compound & symmetry & case & method & computed E$_{gap}$ [eV] & experiment \\
\hline
SrLiSi & P63/mmc & - & HSE06 hybrid DFT & 0.00 & - \\
orthorhombic ordered In$_{0.6}$Ga$_{0.4}$As & Imm2 & cell parameters taken from In$_3$Ga$_2$P$_5$ & r²SCANh & 1.42 & - \\
orthorhombic HfPb$_2$GeO$_8$ & Cmmm & - & TASK & 1.42 & - \\
tetragonal ZrPdIn$_2$ & P4/mmm & - & DFT-LDA & 0.00 & - \\
hawleyite (CdS) & - & -1.5% uniaxial strain parallel to [111] & GW (G₀W₀@HSE06) & 2.46 & unstrained CdS (sphalerite, F-43m): band gap 2.42 eV (298 K) \\
tetragonal Ti$_2$Ir$_3$Al & P4/mmm & - & PBEsol+SOC & 0.00 & - \\
monoclinic AuGeAs & C2 & - & B1WC & 0.65 & - \\
monoclinic CdGe$_2$Br$_6$ & C2/m & - & rVV10 & 2.38 & - \\
orthorhombic RbO$_2$Cl & Cmcm & under biaxial strain of -1% in the (001) plane & r2SCAN meta-GGA & 2.86 & - \\
2H-MoTe$_2$ & P6$_3$/mmc & - & DFT-LDA & 0.74 & band gap 1.0 eV (2H, indirect, bulk) \\
rhombohedral ScNbP$_2$ & R3m & - & HSE06 hybrid DFT & 0.00 & - \\
monoclinic CuC$_4$N$_2$H$_4$Cl$_2$ & C2/m & pressure: 6 GPa & HSE06+D3(BJ) & 2.59 & - \\